formula; space group; observed; functional; shear modulus G [GPa]; elastic modulus [GPa]
MnGa14AlO24; P1; -; r²SCAN; 71; 188
NW₂; No. 194; NW2 (fcc, Fm-3m): Young's modulus = 388 GPa (N-deficient film, residual compressive stress 1.78 GPa); r²SCAN; 141; 376
Sc2HfN3; C2/m; -; r2SCAN+rVV10; 186; 443
Cu₂Th₂Tl; No. 65; -; r²SCAN; 31; 82